compound; symmetry; theory; result
Gd2Ge2O7 (gadolinium pyrogermanate); P4_12_12, no. 92; r2SCAN; bulk modulus 142 GPa
FeCo5Pt12; Cmmm, no. 65; r2SCAN; net magnetic moment 0.97 μB/atom
SrZnCmRuO6; Pc, no. 7; r2SCAN; "nearest neighbours (Ru–O) 1.94 Å; nearest neighbours (Zn–O) 2.06 Å; nearest neighbours (Cm–O) 2.34 Å; nearest neighbours (Sr–O) 2.45 Å"
RhZn2; Pnma, no. 62; r2SCAN; "interband ε2 (0.5 eV) 49; interband ε2 (0.75 eV) 31; interband ε2 (1 eV) 20; interband ε2 (1.25 eV) 21; interband ε2 (1.5 eV) 24; interband ε2 (2 eV) 20"